Simulation summary

According to r2SCAN, harmonic, Co$_{3}$Pa$_{3}$Sb$_{4}$ (I$\bar{4}$3d) (element: Sb) has an RMS displacement of Sb along one axis at 298 K (r2SCAN) of 0.068 Å.